## Na2CrMn3P3 [C2/c]
r2SCAN meta-GGA results
formation energy: -0.60 eV/atom

## rhombohedral ScBO3 (scandium borate) [R32, No. 155]
DFT (PBE) results
formation energy: -2.95 eV/atom